Simulation summary

| Compound | System | Method | Remark | Result |
|---|---|---|---|---|
| P in place of Al at the Σ = 7 (321) symmetric tilt grain boundary (tilt axis [-111]) in CsCl-type NiAl | preferred segregation site, areal solute density 1/0.92 nm⁻² | DFT (r2SCAN) | - | distance between the phosphorus solute and its closest nickel neighbor 2.24 Å; distance between the phosphorus solute and its closest aluminum neighbor 2.66 Å; Bader charge of solute P -0.82 e; Voronoi volume of the P solute 10.4 Å3 |
| a-InGaZnO4 obtained at a quenching rate of 270 K ps⁻¹ | O atom (bonded to 1 In, 2 Ga and 1 Zn; 3.58 Å from the defect) at interstitial H (charge +1; as a hydroxyl; nearest metals Ga at 2.3 Å, Ga at 2.5 Å, In at 3.2 Å, Ga at 3.4 Å and In at 3.5 Å) | DFT (r2SCAN) | such values missed their lab check; a learned potential made the glass; includes a lasting rearrangement of the glass | ¹⁷O QCC (C_Q) -1.52 MHz; EFG asymmetry parameter η 0.23 |
| perovskite-structured SrTiO3 with 1 vacancy on the Sr sublattice and 1 on the O sublattice per 4 f.u. | stress-free monoclinic Cm phase, most stable ordering found, pseudocubic frame with a ≤ b ≤ c | DFT (LDA) | the same calculation in PBEsol on the r2SCAN+rVV10 structure missed its lab check | ion-clamped dielectric constant in the a direction 5.62; high-frequency dielectric constant along b 5.44; ε∞ along c 5.22 |
| amorphous indium gallium oxide with an atomic In:Ga ratio of 1:5 | In atom (bonded to 6 O; 3.95 Å from the defect) at interstitial H (charge +1; as a hydroxyl; nearest metals Ga at 2.4 Å, Ga at 2.5 Å, In at 2.7 Å, Ga at 2.8 Å and Ga at 3.0 Å) | DFT (r2SCAN) | such values missed their lab check, which had only other elements; a learned potential made the glass; the sign means little, as η is near 1 | ¹¹⁵In C_Q 165 MHz; EFG asymmetry parameter η 0.90 |
| aqueous conversion of [Cu(C4H4O6)(H2O)3] (octahedral, doublet, ligand bound by 1 alcohol OH and 2 carboxyl O, protonated at alcohol O and coordinated alcohol O) to [Cu(C4H4O6)(H2O)4] (square pyramidal, doublet, ligand bound by 1 carboxyl O, protonated at alcohol O ×2) | balanced by liquid water; ligand, in any protonation state: L-tartrate | PBE0-D3(BJ)/SMD//B3LYP-D4 with no outer waters | not checked against measurements | ΔG° at 25 °C 12.6 kJ mol⁻¹ |
| an isolated pair of neutral Br and Os atoms | lowest electronic state found, relative to the separate atoms | scalar-relativistic LDA | not checked against measurements; lacks spin-orbit coupling, which matters here | pair interaction energy at an interatomic distance of 1.1 Å 129.7 eV; pair interaction energy at an interatomic distance of 1.2 Å 80.11 eV; pair interaction energy at an interatomic distance of 1.3 Å 49.05 eV; pair interaction energy at an interatomic distance of 1.4 Å 29.34 eV; pair interaction energy at an interatomic distance of 1.5 Å 16.75 eV; pair interaction energy at an interatomic distance of 1.6 Å 8.712 eV |
| a-Si:H with C_H = 10 at.% (simulation cell: H12Si108) | reaction Si-H + H2O → Si-OH + H2 of one molecule with one Si-H bond, at one 1.5 Å bond picked for a low product, with the attacked Si bonded to 1 H and 3 Si, and the leaving H to 1 Si | PBE0-D3(BJ) on r2SCAN+rVV10 geometries | not checked against measurements; a learned potential made the glass; some cells of the glass have a lower form | insertion energy of the intact molecule from the gas phase to a site beside the bond in the empty glass -0.13 eV |
| TaN(100) slab (cubic polymorph), initially bare, with Cl surface coverage of 5.2 atoms per square nanometre | periodic surface cell, 0.77 nm² in area | RPBE//r2SCAN+rVV10 | r2SCAN+rVV10's magnetism here may be an artefact; the starting surface has a lower form | surface work function 5.49 eV; ΔΦ relative to the unmodified surface 2.55 eV |